1. Ir(111) slab with a p(2×2) array of O adatoms in threefold fcc positions (¼ monolayer), surface Ir atom (bonded to O and 9 Ir, and to O of the adsorbate; 1.2 Å below the adsorbate-free surface's top heavy atom; one of 3 alike) beside reacted N2O (split into N2 (on Ir) and O (on Ir)), θ = 0.98 nm⁻²: r2SCAN on r2SCAN+rVV10 geometries (remark: other products may be lower) ground-state Bader charge of Ir 0.44 e, Bader charge on Ir in the core-hole state, including the charge of the hole 0.26 e, spread of initial-state Ir 4f7/2 binding-energy shifts over like sites (maximum minus minimum) 0.07 eV